formula, space group, system, functional, electron affinity [eV]
PbIn2S4, "Pnma, orthorhombic", "(101)-oriented surface, terminated by S over InS, S and PbS, from the bulk band edges", HSE06 hybrid DFT, 4.70
SeS (selenium monosulfide), "P1, triclinic", "(001)-oriented surface, terminated by a half layer of Se over S, S, Se and Se, from the bulk band edges", r2SCAN+rVV10, 3.73
half-Heusler HfIrSb, F-43m, "(331) surface, ending in Hf over Ir, from the bulk band edges", r2SCAN meta-GGA, 2.49
BaAuScTe3, "P21/m, monoclinic", "(10-1)-oriented surface, terminated by Ba over Te, from the bulk band edges", r2SCAN+rVV10, 2.38